{"compound": "Bi3SbSeTe5", "space_group": "R3m", "system": "S substituting for Se, 1 in 4", "method": "MACE-MPA-0+D3(BJ) (machine-learned potential)", "substitution energy [eV]": 0.02}
{"compound": "trigonal ZrMo2O8 (zirconium(IV) molybdate)", "space_group": "P-3m1, trigonal", "method": "HSE06+D3", "lattice constant a [Å]": 5.865, "lattice constant c [Å]": 6.060, "density [g/cm³]": 3.781, "mean distance to the nearest neighbour [Å]": 1.771, "mean distance from Mo to its 4 nearest neighbours [Å]": 1.754, "expt.": "ZrMo2O8 (phase not stated): density 3.9 g/cm³"}
{"compound": "rhombohedral Mg2Cd3S3Te2", "space_group": "R3m, rhombohedral", "system": "(11-20) facet, 6.4 Å film", "method": "WC", "remark": "doubtful: it includes the strain energy of another functional's geometry", "surface energy [J/m2]": 0.43}
{"compound": "orthorhombic Sr2TeSe5", "space_group": "Cmm2, orthorhombic", "method": "r²SCAN+rVV10", "theoretical band gap [eV]": 1.24}
{"compound": "rhombohedral Al5GaN5P", "space_group": "R3, rhombohedral", "method": "DFT-r2SCAN", "onset of strong absorption (10 per μm) [eV]": 4.339, "reflectance at 589 nm [%]": 17.07, "refractive index at 589 nm": 2.408, "extinction coefficient at 589 nm": 0.000, "refractive index at 193 nm": 3.025, "extinction coefficient at 193 nm": 1.140}
{"compound": "hexagonal SrGa5", "space_group": "P6/mmm, hexagonal", "system": "(11-20) facet, 4.6 Å film", "method": "HSEsol", "remark": "doubtful: it includes the strain energy of another functional's geometry", "surface energy [J/m2]": 0.70}
{"compound": "Ba6Pd2Zn", "space_group": "P-31m", "system": "(11-20) surface, 7.9 Å film", "method": "DFT-PBEsol", "theoretical band gap [eV]": 0.00}
{"compound": "tetragonal Ca2Cu4ZnGe3", "space_group": "P-4m2, tetragonal", "system": "neutral Ge vacancy (5-fold site), 30-atom cell, from the pure elements", "method": "DFT-HSE06", "remark": "doubtful: it includes the strain energy of another functional's geometry", "defect formation energy [eV]": 1.51}
{"compound": "tetragonal BaPb2F5I", "space_group": "P4/nmm, tetragonal", "system": "(100) facet, 6.0 Å film", "method": "HISS", "theoretical smallest direct gap [eV]": 4.767}
{"compound": "orthorhombic Ni10Si2SeS3", "space_group": "Amm2, orthorhombic", "method": "r²SCAN+D3(BJ)", "density of states within about 0.4 eV of the Fermi level [states/eV per atom]": 0.544, "energy of mixing from Ni5SiSe2 and Ni5SiS2 in the I4/mmm structure [meV/atom]": -0.608}
{"compound": "Mg2Pb4S3Se3", "space_group": "P1", "system": "Sb substituting for S (site 2 of 3), 1 in 6", "method": "DFT-r2SCAN", "substitution energy [eV]": 2.33}
{"compound": "IrPdCoNiSi2", "space_group": "Pmm2", "method": "DFT-PBEsol", "bulk modulus [GPa]": 242}
{"compound": "Sc4Ir2Rh", "space_group": "R-3m", "system": "(0001) surface, 14.6 Å film", "method": "DFT-r2SCAN", "theoretical band gap [eV]": 0.00}
{"compound": "monoclinic ScAgSn2Se4", "space_group": "P2/m, monoclinic", "system": "neutral Sn vacancy (site 1 of 2), 32-atom cell, from the pure elements", "method": "DFT-r2SCAN", "defect formation energy [eV]": -0.71}
{"compound": "orthorhombic LaIrPd", "space_group": "Imma, orthorhombic", "method": "HSE12s", "theoretical band gap [eV]": 0.00}
{"compound": "rhombohedral vanadium trioxide", "system": "substitutional Cl on the O site, 1 in 24", "method": "DFT-r2SCAN", "remark": "doubtful", "largest spin moment on one atom [μB]": 1.632}
{"compound": "Ba3Ag7In2", "space_group": "R-3m", "method": "DFT-PBEsol", "lattice constant a [Å]": 6.024, "lattice constant c [Å]": 27.77, "density [g/cm³]": 7.972, "mean distance to the nearest neighbour [Å]": 2.980, "shortest distance between two atoms [Å]": 2.812}
{"compound": "rhombohedral YCo2Zn", "space_group": "R3m, rhombohedral", "method": "DFT-PBEsol", "lattice constant a [Å]": 3.981, "lattice constant c [Å]": 14.29, "density [g/cm³]": 6.914, "mean distance to the nearest neighbour [Å]": 2.478, "shortest distance between two atoms [Å]": 2.300}
{"compound": "monoclinic ZrGe3O8", "space_group": "P2, monoclinic", "method": "DFT-PBEsol", "volume [Å³/atom]": 10.0}
{"compound": "hexagonal TiNbGe", "space_group": "P-62m, hexagonal", "system": "(10-10) facet, 11.9 Å film", "method": "DFT-PBEsol", "work function [eV]": 4.22}
{"compound": "monoclinic Ta2W2C3Si", "space_group": "C2/m, monoclinic", "system": "(010) facet, 7.7 Å film", "method": "DFT-PBEsol", "theoretical band gap [eV]": 0.00}
{"compound": "hexagonal V5BGe3", "space_group": "P63/mcm, hexagonal", "system": "substitutional Ga on the B site, 1 in 4", "method": "OFR2", "density of states within about 0.4 eV of the Fermi level [states/eV per atom]": 0.749}
{"compound": "monoclinic W2MoS6", "space_group": "Cm, monoclinic", "system": "sheet, 2 layers", "method": "HSE06@PBE", "remark": "doubtful", "ionization energy [eV]": 5.54}
{"compound": "Fe3Al", "space_group": "Fm-3m", "system": "Zr substituting for Al, 1 in 8", "method": "mBEEF", "density of states within about 0.4 eV of the Fermi level [states/eV per atom]": 0.791, "spin polarisation near the Fermi level [%]": -52.60, "net spin moment of the cell [μB]": 58.8, "largest spin moment on one atom [μB]": 2.627}